Computed values

Crystal  Space group  System  Method  Distance between the film's outermost nuclei other than H [Å]  Shortest distance between two atoms other than H [Å]
Ge2SiSn(11-20) surface  R3m  hydrogen-terminated film, 4.1 Å thick  DFT (PBEsol)  2.142  2.390
diamond-cubic Ge  Fd-3m  (001) surface, 7.2 Å film, hydrogen-capped  DFT (PBE)  5.650  2.471